Calculated properties

r²SCAN+rVV10 gives the band of the O-H stretch of weakly hydrogen-bonded OH bonded to Si (one mode per cell) at the reacting site after the step O-H* + Si2Cl6 → O-Si(SiCl3)Cl2* + HCl (SiCl3 = trichlorosilyl) on amorphous SiO2 surface carrying 4.1 × 10¹⁴ OH/cm² (1.5 nm² supercell) (remark: such values missed their lab check in r2SCAN+rVV10; one small patch, and a learned potential made the glass; the product may have lower forms) a harmonic frequency ω of 3712 cm⁻¹ and a harmonic wavenumber ν̃ of the deuterated analogue (D instead of H) of 2704 cm⁻¹.
rev-vdW-DF2 predicts that the band of the Si-Si stretch of SiH3 bonded to Si (mixed with the motion of the slab's own bonds; one mode per cell) at the reacting site after the step Si2H6(g) → SiH3* + SiH3* (at the two atoms of one dimer (bare Si and bare Ge)) on (001) face of silicon (2×1 structure, rest of the surface covered with H) (2.4 nm² supercell) (remark: the product may have lower forms) has a harmonic frequency ω of 446 cm⁻¹.